First-principles data

vdW-DF3-opt2 gives KLiBeTe<sub>2</sub> [P3m1, no. 156] a mean atomic volume of 26.5 Å³/atom.
DFT-HSE06 gives Au<sub>2</sub>CrO<sub>2</sub> [P-3m1, no. 164] (-1% biaxial strain in the (0001) plane) a mean atomic volume of 12.9 Å³/atom.
TM predicts that Si2GeC [P-4m2] has a mean atomic volume of 14.8 Å³/atom.
r2SCAN-L gives wurtzite MgSe a mean atomic volume of 25.9 Å³/atom.